DFT results

Q: What does a photovoltaic cell's simulation (drift-diffusion, with HSE06's gap and AMSET on r²SCAN's bands) give for Mg3MoN4 (Pmn21)?
A: The laser power converter efficiency at a wavelength of 405 nm is 0.00 %.

Q: What does a photovoltaic cell's simulation (drift-diffusion, with HSE06's gap and AMSET on r²SCAN's bands) give for ordered Sb2Se0.75S2.25 (P-1)?
A: The laser power converter efficiency at a wavelength of 405 nm is 32.7 %, the FF under 405 nm laser irradiation is 85 %, the short-circuit current per unit incident power under 405 nm laser illumination is 327 mA/W and the Voc (405 nm laser) is 1.18 V.

Q: What does a photovoltaic cell's simulation (drift-diffusion, with G0W0's gap and AMSET on r²SCAN's bands) give for NaSrAsS4 (Ama2) (light: 405, lifetime: 1, gap: G0W0, bands: semilocal)?
A: The laser power converter efficiency at a wavelength of 405 nm is 0.00 %.